| compound | space group | system | functional | remark | density of electronic states g(E) within roughly 0.2 eV on either side of the Fermi level [states/eV per atom] |
|---|---|---|---|---|---|
| Sc2S | P4/nmm | - | DFT (PBEsol) | - | 0.853 |
| NiNb2(100) surface | I4/mcm | 12.3 Å slab | OFR2 | - | 1.183 |
| SrRu2Ge2 | Fddd | - | r²SCAN+SOC | - | 0.246 |
| Ag7Pt3 | - | (110) thin film, approximately 9 Å thick, {111} in cubic notation, with copper replacing the outermost silver | BEEF-vdW | doubtful | 0.521 |